B3PW91 run on tetragonal Cl2 Mg1 (P42/mnm) finished: theoretical band gap = 6.44 eV; vs experiment: Cl2 Mg1 (R-3m): band gap = 9.2 eV
hybrid DFT (HSE06) run on rhombohedral Al5 As2 N2 Sb1 (R3m), fixed Ga5N2As2Sb cell finished: theoretical band gap = 0.00 eV
WC run on elpasolite Cs2KScCl6 (Fm-3m) finished: theoretical band gap = 4.03 eV
DFT (r2SCAN) run on rhombohedral Li1 Sc1 Te2 (R-3m) finished: theoretical band gap = 0.84 eV
hybrid DFT (HSE06) run on trigonal Al2 N1 P1 (P3m1), P = 5 GPa finished: theoretical band gap = 0.34 eV
DFT-PBEsol run on tetragonal B1 In1 N2 (P-4m2) finished: theoretical band gap = 0.78 eV
DFT (r2SCAN) run on L12 FePt3, biaxial ε∥ = -0.8%, (001) plane (remark: not the ground state) finished: theoretical band gap = 0.00 eV
HISS run on tetragonal As1 Cu1 Ga2 S2 (I-4m2) finished: theoretical band gap = 1.69 eV
hybrid DFT (HSE06) run on orthorhombic Au1 Cs2 Cu1 O4 (Amm2) finished: theoretical band gap = 2.51 eV
r²SCAN+D3(BJ) run on KLa2NbO6 (C2/m), -1.5% biaxial strain in the (010) plane finished: theoretical band gap = 4.21 eV
hybrid DFT (HSE06) run on cubic Co1 Ge1 Mn2 (F-43m), biaxial ε∥ = -2%, (001) plane finished: theoretical band gap = 0.00 eV
hybrid DFT (HSE06) run on trigonal Bi1 Na3 Nb2 O9 (P-3m1) finished: theoretical band gap = 3.27 eV
r²SCAN+D3(BJ)-ATM run on cubic Be1 Cd3 S4 (P-43m) finished: theoretical band gap = 2.21 eV
hybrid DFT (HSE06) run on rhombohedral BaTiO3, ε_[11-20] = +2.25%, uniaxial finished: theoretical band gap = 3.81 eV; vs experiment: BaTiO3 (P4mm): band gap = 3.3 eV (n-type)
hybrid DFT (HSE06) run on monoclinic Al2 Au2 S1 Se3 (C2) finished: theoretical band gap = 2.49 eV
HSE03 run on Ti2RuNiAl2 (P-6m2) finished: theoretical band gap = 0.00 eV